a-InGaZnO₄ model prepared by cooling at 270 K/ps, O atom (neighbours Ga at 1.80 Å (which has 3 O), Zn at 1.89 Å (4 O), In at 2.05 Å (6 O); 2.61 Å from the defect) at an O vacancy (charge +1; the missing O was bonded to 2 In and 1 Ga; nearest metals Ga at 1.8 Å, In at 2.0 Å, In at 2.5 Å, Ga at 3.5 Å and In at 3.5 Å); LAK on r2SCAN geometries (remark: a learned potential made the glass; this form is never the stable one in HSE06); atomic s spin population ρs in the PAW sphere 0.007 electrons; p spin population ρp inside the atom's PAW sphere 0.069 electrons